According to DFT (LDA), antipolar orthorhombic (Pbca) HfO2 with In on 12.5% of the cation sites and Ta on 12.5% of the cation sites (stress-free, one quasi-random Hf24In4Ta4O64 cell) (remark: not checked against measurements) has a shortest edge length of the pseudo-cubic unit cell of 4.945 Å, a middle pseudocubic lattice parameter of 5.003 Å and a max(a_pc, b_pc, c_pc) of 5.171 Å.
According to DFT (PBEsol), the monoclinic P21/c phase of Hf0.5Zr0.5O2 with 3.12 cat.% Ge and an uncompensated O-vacancy site fraction of 1.56% (fully relaxed, single Zr16Hf15GeO63 SQS) (remark: not checked against measurements) has a shortest edge length of the pseudo-cubic unit cell of 5.109 Å, a middle pseudocubic lattice parameter of 5.202 Å and a max(a_pc, b_pc, c_pc) of 5.288 Å.
According to DFT (r2SCAN), polar orthorhombic (Pca21) Hf0.5Zr0.5O2 with Ti on 6.25% of the cation sites (clamped to the polar phase's (001) plane at -3% biaxial strain, in its own lowest orientation, one quasi-random Hf15Zr15Ti2O64 cell) (remark: not checked against measurements) has a shortest edge length of the pseudo-cubic unit cell of 4.880 Å, a middle pseudocubic lattice parameter of 5.107 Å and a max(a_pc, b_pc, c_pc) of 5.313 Å.
According to DFT (r2SCAN), Mg-doped m-Hf0.5Zr0.5O2 (P21/c), 3.12 cat% Mg, with 1.56% compensating O vacancies (coherent with the (111) plane of the polar phase at +2% biaxial strain, in its own most stable orientation, one SQS supercell (Zr16Hf15MgO63)) (remark: not checked against measurements) has a shortest edge length of the pseudo-cubic unit cell of 4.973 Å, a middle pseudocubic lattice parameter of 5.132 Å and a max(a_pc, b_pc, c_pc) of 5.328 Å.
According to r²SCAN+rVV10, ZrO2 + 37.5 at.% Ti (cation basis), orthorhombic Pbca, antipolar (fully relaxed, single Zr20Ti12O64 SQS) (remark: not checked against measurements) has a shortest edge length of the pseudo-cubic unit cell of 4.899 Å, a middle pseudocubic lattice parameter of 4.980 Å and a max(a_pc, b_pc, c_pc) of 5.150 Å.
According to DFT (LDA), ZrO2 + 6.25 at.% Si (cation basis), orthorhombic Pbca, antipolar (coherent with the (111) plane of the polar phase at +1% biaxial strain, in its own most stable orientation, one SQS supercell (Zr30Si2O64)) (remark: not checked against measurements) has a shortest edge length of the pseudo-cubic unit cell of 5.013 Å, a middle pseudocubic lattice parameter of 5.039 Å and a max(a_pc, b_pc, c_pc) of 5.201 Å.
At the DFT (LDA) level, the tetragonal P42/nmc phase of HfO2 with Sn on 3.12% of the cation sublattice and charge-uncompensated vacancies on 1.56% of the O sublattice (fully relaxed, single Hf31SnO63 SQS) (remark: not checked against measurements) shows a shortest edge length of the pseudo-cubic unit cell of 5.008 Å, a middle pseudocubic lattice parameter of 5.008 Å and a max(a_pc, b_pc, c_pc) of 5.109 Å.
According to r²SCAN+rVV10, the tetragonal (P42/nmc) phase of ZrO2 doped with In on 6.25% of cation sites, with 1.56% of the O sites vacant for charge compensation (coherent with the (001) plane of the polar phase at 0% biaxial strain, in its own most stable orientation, one SQS supercell (Zr30In2O63)) (remark: not checked against measurements) has a shortest edge length of the pseudo-cubic unit cell of 5.069 Å, a middle pseudocubic lattice parameter of 5.082 Å and a max(a_pc, b_pc, c_pc) of 5.269 Å.
According to DFT (r2SCAN), monoclinic HfO2 (P21/c) alloyed with Y and Ta at 6.25% and 6.25% of the metal sites, respectively (coherent with the (001) plane of the polar phase at -2% biaxial strain, in its own most stable orientation, one SQS supercell (Hf28Y2Ta2O64)) (remark: not checked against measurements) has a shortest edge length of the pseudo-cubic unit cell of 4.941 Å, a middle pseudocubic lattice parameter of 5.150 Å and a max(a_pc, b_pc, c_pc) of 5.373 Å.
At the DFT (r2SCAN) level, antipolar orthorhombic (Pbca) HfO2 with Al on 6.25% of the cation sites and compensating vacancies on 1.56% of the O sites (clamped to the polar phase's (111) plane at -2% biaxial strain, in its own lowest orientation, one quasi-random Hf30Al2O63 cell) (remark: not checked against measurements) shows a shortest edge length of the pseudo-cubic unit cell of 4.964 Å, a middle pseudocubic lattice parameter of 4.995 Å and a max(a_pc, b_pc, c_pc) of 5.171 Å.
At the DFT (PBEsol) level, the tetragonal (P42/nmc) phase of Hf0.5Zr0.5O2 doped with Mg on 6.25% of cation sites, with 3.12% of the O sites vacant for charge compensation (coherent with the (111) plane of the polar phase at 0% biaxial strain, in its own most stable orientation, one SQS supercell (Hf15Zr15Mg2O62)) (remark: not checked against measurements; the tetragonal cell is distorted, and is tetragonal only on average) shows a shortest edge length of the pseudo-cubic unit cell of 5.056 Å, a middle pseudocubic lattice parameter of 5.080 Å and a max(a_pc, b_pc, c_pc) of 5.129 Å.
According to DFT (PBEsol), the antipolar Pbca phase of HfO2 with 3.12% of the cations replaced by Al, another 3.12% by Sc and 1.56% of the O atoms removed for charge compensation (fully relaxed, single Hf30AlScO63 SQS) (remark: not checked against measurements) has a shortest edge length of the pseudo-cubic unit cell of 4.988 Å, a middle pseudocubic lattice parameter of 5.030 Å and a max(a_pc, b_pc, c_pc) of 5.205 Å.